With r²SCAN, we obtain for an O atom (bonded to 1 In, 1 Ga and 2 Zn; 3.25 Å from the defect) at an O vacancy (charge +2; the missing O was bonded to 1 Ga and 2 Zn; nearest metals Zn at 2.4 Å, Zn at 2.5 Å, Ga at 3.0 Å, Zn at 3.6 Å and Zn at 3.6 Å) in amorphous In-Ga-Zn oxide (In:Ga:Zn = 1:1:2) (remark: such values missed their lab check; a learned potential made the glass) a ¹⁷O C_Q of -3.09 MHz and an asymmetry parameter of the nuclear quadrupole interaction of 0.42. With optB88-vdW//r2SCAN+rVV10, we obtain for the reaction O-H* + HfCp2Cl2 → O-Hf(C5H5)Cl2* + CpH (HfCp2Cl2 = dichlorobis(cyclopentadienyl)hafnium) on hydroxylated (-111) surface of monoclinic ZrO2, with 4.5 bridging OH groups per nm² (A = 1.33 nm² per cell) (remark: r2SCAN+rVV10 missed its lab check on barriers; a higher saddle may lie on the way; a lower path may exist; other bonds change too) a transition-state energy relative to the separated reactants of -0.46 eV and a largest local barrier along the path, from an on-path minimum of 1.42 eV. With rev-vdW-DF2, we obtain for adsorbed layer of H atoms on Ir(211) (in-plane cell area 1.09 nm²) an E_f per adsorbate at 0.9 nm⁻² (average, referenced to H2(g)) of -0.77 eV, an E_f per adsorbate at 5.5 nm⁻² (average, referenced to H2(g)) of -0.80 eV, an E_f per adsorbate at 9.1 nm⁻² (average, referenced to H2(g)) of -0.66 eV, an E_f per adsorbate at 11.0 nm⁻² (average, referenced to H2(g)) of -0.63 eV, an E_f per adsorbate at 12.8 nm⁻² (average, referenced to H2(g)) of -0.58 eV and an E_f per adsorbate at 14.6 nm⁻² (average, referenced to H2(g)) of -0.54 eV. Calculations on the HF-assisted hydrolysis of the Si–Cl bond in SiCl3-Cl in aqueous solution (3 extra explicit H2O, [etchant] = 1 M, associative pathway) with r2SCAN-D4/SMD//B3LYP-D4 (remark: this method missed its lab check) yield a Gibbs energy change ΔG for forming the prereaction complex from the separated reactants at 25 °C of 35.3 kJ/mol, a Gibbs free energy difference ΔG at 25 °C of transition state 1 (Si-F formation accompanied by H transfer) with respect to the sum of the isolated reactants of 51.1 kJ/mol, a relative free energy ΔG of the adduct IM1 at 25 °C (separated reactants taken as zero) of -3.5 kJ/mol, a ΔG‡(TS2) with respect to the separated reactants for Si–O bond formation at 25 °C of 17.2 kJ/mol, a ΔG of the second intermediate vs. separated reactants (adduct, 25 °C) of -4.4 kJ/mol and a G(TS3) − G(separated reactants) at 25 °C for Si–F bond breaking with 2 H transfers of 51.5 kJ/mol. Calculations on the gas-phase dissociative electron attachment e⁻ + Ti(OEt)4 → Ti(OEt)3 + OEt⁻ with PBE0-D3(BJ)//ωB97X-D3(BJ) (remark: not checked against measurements) yield a thermodynamic energy threshold E_thr at 0 K of 2.37 eV. Calculations on N on O's site in amorphous In-Zn oxide (In:Zn = 5:1) (at an O site originally bonded to In at 2.04 Å, In at 2.07 Å, In at 2.11 Å, Fermi level at the conduction band minimum, against ½N2 and ½O2) with HSE06 (remark: a learned potential made the glass; not checked against measurements, and a related check on crystals missed; one site in one model) yield a ΔEf (charge +1) of 4.61 eV and a ΔEf (charge -1) of 4.84 eV. With RPBE + defect scattering theory, we obtain for an interstitial oxygen atom in vanadium trialuminide (space group #139) (tetragonal D0_22-ordered, space group I4/mmm (No. 139)) (remark: not checked against measurements; only the initial slope, as a whole at.% may add far less) a Tr(Δρ0)/(3c) (c → 0) of 32.7 μΩ cm per at.%. Calculations on an interstitial cobalt atom in 4H-silicon carbide (4H polytype, charge 0, spin 1/2, about Cs symmetry, nucleus: Si with 4 C at 1.81 to 1.89 Å, 3.79 Å from the atom with the most spin) with DD-PBE0 on HSE06 geometries (remark: this charge is never the stable one; the isotropic part lacks core polarization) yield a ²⁹Si Fermi contact term of -23.4 MHz and a b(²⁹Si) (A∥ = a + 2b) of -2.59 MHz. With rev-vdW-DF2, we obtain for a cluster of 3 Ti atoms on α-cristobalite SiO2(101) with 4.9 surface F per nm² (minimum-energy configuration found, non-reacted with the surface) (remark: the same calculation in r2SCAN+rVV10 missed its lab check; rests on an intact structure that is metastable against reacting with the surface) an island binding energy per atom with respect to well-separated adatoms (> 0 if bound) of 2.47 eV, a binding energy of one atom to the rest of the adsorbed cluster, relative to an isolated adatom (positive if bound) of 3.17 eV, a per-atom energy with the bulk metal as zero of 2.64 eV and an energy released per atom on forming the adsorbed cluster from free gas-phase atoms (positive if exothermic) of 2.74 eV. With PBE0-D3(BJ)//ωB97X-D3(BJ), we obtain for the gas-phase dissociation nPrOH → CH3CH2CH2O + H (parent molecule: 1-propanol) (remark: not checked against measurements) a BDE(0 K) of 4.18 eV. With r²SCAN, we obtain for an O atom (bonded to 2 In and 2 Ga; to 1 In, 2 Ga and 1 Zn without the defect; 3.84 Å from the defect) at interstitial H (charge -1; as a hydroxyl; nearest metals Ga at 2.3 Å, In at 2.4 Å, In at 2.6 Å, Zn at 2.7 Å and In at 2.9 Å) in a-In–Ga–Zn–O with cation ratio In:Ga:Zn = 2:1:2 (remark: not checked against measurements; a learned potential made the glass; metals trap two of the electrons, and in HSE06 such forms are almost never as stable as charge +1; without the cell's charged background, about 0.2 eV higher per unit of positive charge; with the core hole its sign may differ) an initial-state contribution to the O 1s binding energy shift from the average over O atoms in the defect-free film of 0.51 eV and an initial-state chemical shift of the O 1s XPS binding energy from the same atom's defect-free value of 0.04 eV. Calculations on the gas-phase reaction ZrCl(NMe2)3 → Zr(NMe2)3 + Cl with a collision-limit estimate on ωB97M(2)//PBE0-D3(BJ) (remark: not checked against measurements) yield a log10 of the upper-bound first-order rate constant (s⁻¹) in the high-pressure limit at 200 °C of -41.3, a log10 of the upper-bound first-order rate constant (s⁻¹) in the high-pressure limit at 300 °C of -31.1 and a log10 of the upper-bound first-order rate constant (s⁻¹) in the high-pressure limit at 400 °C of -24.0. Calculations on gaseous YH3 (name: yttrium trihydride) with ωB97X-D3(BJ) yield a Hirshfeld charge q(Y) of 0.82 e and a Hirshfeld charge q(H) per atom of -0.27 e. Calculations on O_int in a W/o-Hf0.5Zr0.5O2/W capacitor with (001)-oriented electrodes (1.9 Å from the outermost electrode layer at interface 1, areal density 7.5×10¹³ cm⁻²) with LAK (remark: one site in one model; only its sign was checked against measurements) yield a shift of the metal/oxide barrier for electrons (positive toward higher effective work function) of -0.05 eV. Calculations on intact adsorbed H2S on amorphous Al2O3 with 7.2 F per nm² (coverage 0.90 per nm²) with r2SCAN on r2SCAN+rVV10 geometries (remark: one small patch, and a learned potential made the glass; the surface is metastable, as it has a lower form; a bond of the surface opens) yield a ΔE_vac relative to the adsorbate-free surface of -0.44 eV. Calculations on the etch reaction ZnO(s) + 2 HCl(g) + 2 CO(g) → ZnCl2(CO)2(g) + H2O(g) of ZnO (bulk) (space group P63mc) with HSE06-D3(BJ)//r2SCAN+rVV10 (remark: only r2SCAN+rVV10 has a lab check's verdict) yield a net reaction energy per atom removed of -0.40 eV.